Ruddlesden-Popper Eu3Ti2O7: theory against experiment

Lattice constant c: calculated: PBE+U 20.4 Å | lab: 20.28 Å (Sr3Ti2O7 type)
Lattice constant a: calculated: PBE+U 3.94 Å | lab: 3.899 Å (Sr3Ti2O7 type)